First-principles data

With GFN1-xTB (tight binding), we obtain for Pb5STe4 in R-3m (+2.25% biaxial strain in the (11-20) plane) a mean atomic volume of 29.3 Å3/atom.